{"formula": "AgSbCl", "sg": "P-3m1", "case": "compare: mixture", "xc": "PBE against the same mixture", "PBE energy relative to the mixture of competing phases [meV/atom]": 88}
{"formula": "Pb2Fe(CN)6", "sg": "P-3", "case": "compare: mixture", "xc": "PBE against the same mixture", "PBE energy relative to the mixture of competing phases [meV/atom]": 222}